First-principles data

Gd2SeO (R-3m) by SevenNet-l3i5 (machine-learned potential) -> minimum optical phonon frequency ω$_{min}$ at the Γ point (imaginary modes negative) 104.6 cm^-1
CdBr2, sheet by PBEsol+D3 -> minimum optical phonon frequency ω$_{min}$ at the Γ point (imaginary modes negative) 80.79 cm^-1
orthorhombic Li1 Na5 S6 (Amm2), external pressure of 0.5 GPa by PET-OMat-S+D3(BJ) (machine-learned potential) -> minimum optical phonon frequency ω$_{min}$ at the Γ point (imaginary modes negative) -37.10 cm^-1
monoclinic In1 O3 Sc1 (C2/m), external pressure of 5 GPa by PBEsol -> minimum optical phonon frequency ω$_{min}$ at the Γ point (imaginary modes negative) 57.22 cm^-1, mean clamped-ion dielectric constant 4.584, direction-averaged n(0) 2.141